Computed values

HSE06 gives the (100) surface of Cu2GeSTe2 [Imm2] (4.2 Å film) (remark: doubtful: this k-mesh is coarse for a metal) an E_vac − E_CBM of 3.70 eV.
HSE06 predicts that a (11-20)-oriented surface of SrPbSe2 (strontium lead selenide) [R-3m, No. 166] (6.5 Å thin film) has an E_vac − E_CBM of 3.20 eV.
r2SCAN gives the (100) surface of Sr5SSe4 [I4/mmm] (6.5 Å film) an E_vac − E_CBM of 2.32 eV.
HSE06 predicts that a (0 1 0)-oriented surface of Rb2CuTaSe4 (rubidium copper tantalum selenide) [Fddd, No. 70] (17.3 Å thin film) has an E_vac − E_CBM of 2.78 eV.
r2SCAN gives the (001) surface of SrOsO3 [C2/m] (4.1 Å film) an E_vac − E_CBM of 3.69 eV.
HSE06+D3 gives a sheet of ScBiSb2Se6 [Cm] (1 layer) (remark: doubtful) an E_vac − E_CBM of 4.33 eV.
sX-LDA gives the (11-20) surface of RbAlSbH [R3m] (13.1 Å film) an E_vac − E_CBM of 2.65 eV.
r2SCAN+D3(BJ) predicts that a CuAgGeSe3(0 1 0) slab [Cc, No. 9] (18.1 Å thin film) has an E_vac − E_CBM of 4.88 eV.
SCAN+rVV10 gives a sheet of LaBrI2 an E_vac − E_CBM of 3.58 eV.
TASK predicts that a CdCa2AsSb(1 0 0) slab [Cmc2_1, No. 36] (4.4 Å thin film) has an E_vac − E_CBM of 2.12 eV.
HISS+SOC predicts that a Hf2La2O5Se2(1 0 1) slab [I4/mmm, No. 139] (4.0 Å thin film) has an E_vac − E_CBM of 2.08 eV.
SCAN+rVV10 gives a 2D sheet of GeSSe [P2_1/c, No. 14] (1-layer-thick film) an E_vac − E_CBM of 3.71 eV.
HSE06 predicts that the (110) surface of RbK2H2F [I4/mmm] (5.6 Å film) has an E_vac − E_CBM of 0.59 eV.
HSE06 gives the (111) surface of ThS2 [Fm-3m] (11.4 Å film) an E_vac − E_CBM of 3.31 eV.
HSE12s+SOC predicts that a (11-20)-oriented surface of HgBiAs (mercury bismuth arsenide) [R3m, No. 160] (6.0 Å thin film) (remark: doubtful: this k-mesh is coarse for a metal) has an E_vac − E_CBM of 4.28 eV.
r2SCAN gives the (100) surface of Sc2Se2Te [Immm] (7.8 Å film) an E_vac − E_CBM of 3.98 eV.
HSE06 gives a (1 1 0)-oriented surface of RbHgBr3 (rubidium mercury bromide) [C2/m, No. 12] (8.3 Å thin film) an E_vac − E_CBM of 3.69 eV.
PBEsol+D3(BJ) gives a 2D sheet of Ga4Te2SeS an E_vac − E_CBM of 4.08 eV.
HSE12s gives a scheelite-type ScLiF4(0 0 1) slab (5.0 Å thin film) an E_vac − E_CBM of 1.41 eV.
rVV10 predicts that a sheet of Ge2SnF8 [C2/m] (1 layer) has an E_vac − E_CBM of 4.07 eV.
PBEsol gives the (100) surface of Sr2ScO3F [P4/nmm] (4.0 Å film) an E_vac − E_CBM of 1.35 eV.
LDA gives an AlYCO(11-20) slab [R-3m, No. 166] (3.4 Å thin film) an E_vac − E_CBM of 2.51 eV.
optB88-vdW gives a 2D sheet of HfZr2S6 (hafnium zirconium sulfide) [R-3, No. 148] (number of layers: 2) an E_vac − E_CBM of 5.52 eV.
LDA gives a HgK2GeSe4(1 0 0) slab [I-42m, No. 121] (15.9 Å thin film) an E_vac − E_CBM of 4.16 eV.
BEEF-vdW predicts that a (11-20)-oriented surface of CdSnCl6 (cadmium tin chloride) [R-3, No. 148] (9.4 Å thin film) has an E_vac − E_CBM of 6.53 eV.
MVS gives a (1 0 0)-oriented surface of Sn2HgS3 (tin mercury sulfide) [I4/mmm, No. 139] (7.9 Å thin film) an E_vac − E_CBM of 3.41 eV.
r2SCAN+D3(BJ) gives an AlGa4P4As(1 0 0) slab [I-4m2, No. 119] (7.8 Å thin film) an E_vac − E_CBM of 4.09 eV.
PBEsol gives a Ba2HgSbBi(1 0 0) slab [Cmc2_1, No. 36] (9.8 Å thin film) an E_vac − E_CBM of 2.92 eV.
PBEsol gives the (11-20) surface of Pb3Sn2STe4 [R3m] (4.4 Å film) an E_vac − E_CBM of 3.63 eV.
HSE06 predicts that the (10-10) surface of Rb2AgCoCl6 [P-3m1] (5.9 Å film) has an E_vac − E_CBM of 3.32 eV.
rVV10 predicts that a 2D sheet of ordered PtS0.75Se1.25 [Pm, No. 6] (1-layer-thick film) (remark: doubtful) has an E_vac − E_CBM of 4.58 eV.
HISS predicts that a SrAsH(1 1 0) slab [P2_1/m, No. 11] (15.8 Å thin film) has an E_vac − E_CBM of 2.48 eV.